Simulation summary

Formula & Symmetry & Functional & Atomic volume [Å^3/atom] \\
\hline
Rb3ScTa2O8 & P-3m1, No. 164 & r2SCAN & 17.7 \\